- AgAu2Cu2Zn2 (C2/m): r2SCAN average interband ε₂ between 800 and 2500 nm 46
- Mg2Na3NpO6 (C2/m): r2SCAN Np spin moment magnitude (with SOC) 1.69 μB, total spin magnetization with SOC 1.88 μB per formula unit
- Al3EuPd2 (P6/mmm): r2SCAN shear modulus G 50.4 GPa, modulus of elasticity 130 GPa, lateral contraction ratio ν 0.29, theoretical density 6.75 g cm⁻³, bulk modulus B 104 GPa, universal elastic anisotropy index 0.07
- YZn9Zr2 (R-3m): r2SCAN elastic tensor component C11 175 GPa, elastic tensor component C12 64.1 GPa, elastic tensor component C13 68.0 GPa, elastic tensor component C33 177 GPa, elastic tensor component C44 66.6 GPa, elastic tensor component C14 -1.8 GPa
- C5H8IN3 (P2_1/c): r²SCAN+rVV10 ΔHf -0.11 eV/atom
- Cl6NaRuTl2 (Fm-3m): r²SCAN+rVV10 ΔHf -1.24 eV/atom
- AlCuHf4N2 (P-6m2): r2SCAN volume-normalised absorption cross-section of a small spherical particle in water over 400–700 nm 15 μm²/μm³, volume-normalised absorption cross-section of a small spherical particle in water over 700–1350 nm 4.4 μm²/μm³
- Co2CuSc4Zn (R-3m): r2SCAN R at λ = 450 nm 40 %, R at λ = 550 nm 47 %, R at λ = 633 nm 52 %, R at λ = 650 nm 51 %
- CuH12N4O8Re2 (P-1): r²SCAN+U+rVV10 magnetization 0.042 T
- NiRuZr2 (P4/mmm): r2SCAN Drude plasma energy ħΩ_p 3.29 eV, square root of the mean-square Fermi velocity 3.72 ×10⁵ m/s, interconnect figure of merit ρλ 19.4 ×10⁻¹⁶ Ω m², lowest free-carrier plasma energy 3.27 eV, maximum plasma frequency 3.33 eV, electrical resistivity times electron mean free path (ρ·λ) for transport along the best axis 17.1 ×10⁻¹⁶ Ω m²
- AsBa6S4 (Cmcm): r²SCAN+rVV10 (remark: metallic, and in good metals electrons carry most of the heat) ratio of bulk to shear moduli (K/G) 1.84, longitudinal speed of sound 3.77 km/s, transverse wave speed cT 2.12 km/s, Debye sound velocity vD 2.36 km/s, ΘD 215 K, glass limit of κ_lat 0.42 W/(m K)
- NiPt3 (R-3m): r2SCAN average interband ε₂ between 800 and 2500 nm 59
- AsBa4Cl5 (Immm): r²SCAN + spin-orbit coupling spin-orbit-induced spin splitting in the valence band 0.00 meV, coefficient α of the SOC-induced valence-band spin splitting 0.00 eV Å, conduction-electron spin splitting 0.00 meV, conduction-band spin-splitting constant α 0.00 eV Å
- HfIn3Ir2Ti2 (Amm2): r2SCAN unscreened free-electron (Drude) plasma energy 2.07 eV, minimum unscreened ħω_p over polarizations 1.61 eV, energy of the lowest plasmon mode 14.09 eV, plasmonic quality factor −ε1/ε2 at 633 nm 0.06, absorptance averaged over the solar spectrum in the opaque limit 40 %, visible light transmittance of a 10 nm film 19 %
- LaAu2Sn (P63/mmc): r2SCAN interband part of Im ε(ω) at a photon energy of 3 eV 13, interband part of Im ε(ω) at a photon energy of 5 eV 6.9
- Ba4NZn4 (I4/mmm): r2SCAN interband part of Im ε(ω) at a photon energy of 3 eV 5.8, interband part of Im ε(ω) at a photon energy of 5 eV 4.5
- LaPdSr2 (P4/nmm): r2SCAN occupation n_5d per La atom 2.1, occupied La 5d band centre relative to EF -2.07 eV, occupation n_4f per La atom 0.2, occupied La 4f band centre relative to EF -2.34 eV, occupation n_4d per Pd atom 9.3, occupied Pd 4d band centre relative to EF -3.63 eV
- Mg3Ag2Sn (P4/mmm): r2SCAN calculated VBM–CBM gap 0.00 eV
- CeMnSi (P4/nmm): r2SCAN elastic tensor component C11 136 GPa, elastic tensor component C12 18.1 GPa, elastic tensor component C13 37.7 GPa, elastic tensor component C33 96.7 GPa, elastic tensor component C44 45.4 GPa, elastic tensor component C66 66.0 GPa
- NaMn3V4O12 (C2/m): r²SCAN+U ⟨V_Bader⟩(Na) 7.8 Å³, ⟨V_Bader⟩(Mn) 8.8 Å³, ⟨V_Bader⟩(V) 7.0 Å³, ⟨V_Bader⟩(O) 11.4 Å³
- PtSSe2Y4 (P2/m): r2SCAN ⟨q_Bader⟩(Y) 1.78 e, ⟨q_Bader⟩(Pt) -2.41 e, ⟨q_Bader⟩(Se) -1.53 e, ⟨q_Bader⟩(S) -1.64 e
- C16H11NOS (Cc): r²SCAN+rVV10 average electron effective mass 6.80 m_e
- FNdSe (P4/nmm): r2SCAN average electron effective mass 0.39 m_e
- Cu2InS4Zn (I-42m): r2SCAN unscreened free-electron (Drude) plasma energy 2.75 eV, minimum unscreened ħω_p over polarizations 2.49 eV, energy of the lowest plasmon mode 1.38 eV, transparency bandwidth above the plasmon resonance 0.43 eV, absorptance averaged over the solar spectrum in the opaque limit 70 %, visible light transmittance of a 10 nm film 92 %